{"compound": "F_O in a-InGaZnO4", "system": "at the oxygen site bound to gallium at 1.89 and 1.89 Å and to indium at 2.20 Å before defect formation", "method": "HISS", "remark": "a learned potential made the glass; not checked against measurements; one site in one model", "(+1/-1) thermodynamic transition level below the conduction band edge [eV]": -0.37}